Crystal; Space group; Method; Mean atomic volume [Å3/atom]
Cd4S2SeTe; P3m1, trigonal; Stillinger-Weber (force field); 27.6